Computed values

an N dangling bond (backed by two Ga and one Al) with added H near the interface of Si3N4 on the polar faces of Al0.25Ga0.75N, 1.0 Å into the Al0.25Ga0.75N from interface 2, the N face, (000-1), of Al0.25Ga0.75N against Si3N4 | HSE06 (remark: one site in one model; the defect moves or rebonds away from this site; a lower structure may be missing; not checked against measurements) | binding energy (positive if bound) relative to interstitial H 5.8 Å into the Al0.25Ga0.75N, Fermi level at mid-gap of Al0.25Ga0.75N 1.28 eV | energy to release H into an interstitial site 5.8 Å into Al0.25Ga0.75N, Fermi level at the Al0.25Ga0.75N conduction-band minimum 0.35 eV